{"compound": "Ta2VIr", "space_group": "Fm-3m", "method": "r²SCAN", "density of states at the Fermi level [per eV per atom]": 0.28}
{"compound": "BaInGa2", "space_group": "Pnma", "method": "r²SCAN", "density of states at the Fermi level [per eV per atom]": 0.36}